{"formula": "ZrTiN2", "sg": "P4/mmm", "case": "+1% biaxial strain in the (110) plane", "xc": "PBEsol", "lattice parameter along the a axis [Å]": 3.130, "length of lattice vector c [Å]": 4.444, "density ρ [g/cm3]": 6.375, "average nearest-neighbour interatomic distance [Å]": 2.198, "minimum first-shell distance around Zr [Å]": 2.198, "longest Zr–neighbour distance in the first coordination sphere [Å]": 2.228}
{"formula": "CuSbBr2I2", "sg": "P2/m", "case": "at 1.5 GPa", "xc": "PBE+D3(BJ)", "lattice parameter along the a axis [Å]": 6.251, "lattice parameter b [Å]": 3.975, "length of lattice vector c [Å]": 7.014, "density ρ [g/cm3]": 5.711, "average nearest-neighbour interatomic distance [Å]": 2.789, "mean distance between the antimony site and the 6 closest atoms [Å]": 2.885}